Calculated properties

PBEsol gives a Pd_Cu center (next to 8 Al, 5 Cu and 1 Ir) in IrCo4Cu3Al8 (#25) (substitution level 1/6) a N(E) within ~0.4 eV of EF of 0.395 states/eV per atom, a spin polarisation of the electronic states near the Fermi level of 3.90 % and a largest on-site spin moment of 0.268 μB.
PBEsol gives ordered Sc0.75Ga0.25N (#215) a mean atomic volume of 13.5 Å³ per atom.
PBEsol predicts that SrPdSb(11-20) (#194) (4.5 Å thick film) has a work function φ of 3.95 eV.
MS0 gives a neutral V_C center (site 6 of 6) in TiSi4TaC6 (#156) (supercell of 48 atoms) a N(E) within ~0.4 eV of EF of 0.168 states/eV per atom.
HSE06 predicts that a neutral Fe vacancy in FeMn2S4 (Cm) (28-atom cell) has a N(E) within ~0.4 eV of EF of 0.133 states/eV per atom, a spin polarisation of the electronic states near the Fermi level of 3.65 %, a total spin moment ms of the cell of 1.979 μB and a largest on-site spin moment of 4.017 μB.
PBEsol gives a (11-20) film of Sr2LaTe3 (about 9 Å thick ({110} on the underlying cubic axes), with Ca for the outermost Sr) a N(E) within ~0.2 eV of EF of 0.388 states/eV per atom.
r²SCAN predicts that BaSr3SnS5 (#8) has an average distance between Sr and its 6 nearest neighbours of 3.034 angstrom and an average distance between Ba and its 6 nearest neighbours of 3.115 angstrom.
r2SCAN+SOC gives a neutral Se_Ge center (next to 1 S) in Ge6SSeTe4 (#6) (24-atom supercell, referenced to the pure elements) (remark: doubtful: it includes the strain energy of another functional's geometry) a defect formation energy of 0.62 eV.
r²SCAN predicts that Pd2PtSn2 (#36) has a mean atomic volume of 17.9 Å³ per atom.
r2SCAN+SOC predicts that a Mo_W center (10-fold site) in WAl4 (#8) (substitution level 1/6) (remark: doubtful: it includes the strain energy of another functional's geometry) has an energy of substitution of -0.58 eV.
rVV10+SOC gives NbVB(001) (#139) (19.5 Å thick film) a work function φ of 4.05 eV.
r²SCAN gives a neutral V_Se center (next to 1 Ta and 2 W) in a sheet of TaWS2Se2 (supercell of 36 atoms) (remark: doubtful) a work function φ of 5.66 eV.
SevenNet-0 (machine-learned potential) predicts that HfMo2Ti2S5Se5 (#8) (remark: doubtful: it includes the strain energy of another functional's geometry) has a ΔE_mix vs. Cm Hf3Ti2S5Se5 and Cm Mo3Ti2S5Se5 of 31.56 meV/atom.
HSEsol predicts that a Ta_Hf center (site 2 of 3) in Hf3TiIn (#63) (dopant: Ta, 16.7%) has a N(E) within ~0.4 eV of EF of 0.617 states/eV per atom.
r2SCAN+rVV10 predicts that a sheet of MnGeCl4 (C2/m) (2 layers) has an energy of cleavage of 0.21 J/m2.
HSE06 gives RuIrCuAl(110) (#99) (8.1 Å thick film) a work function φ of 4.86 eV.